| Formula | Case | Functional | Remark | ⁶⁷Zn quadrupole coupling C_Q (eQV_zz/h) [MHz] | Quadrupolar asymmetry |
|---|---|---|---|---|---|
| amorphous Ga-Zn-O with Ga:Zn = 1:5 | Zn atom (bonded to 4 O; 2.62 Å from the defect) at an O vacancy holding one H (charge +1; as H on metal; the missing O was bonded to 1 Ga and 3 Zn; nearest metals Ga at 1.8 Å, Zn at 2.1 Å, Zn at 2.6 Å, Zn at 2.8 Å and Ga at 3.2 Å) | r²SCAN | such values missed their lab check; a learned potential made the glass | 33.6 | 0.23 |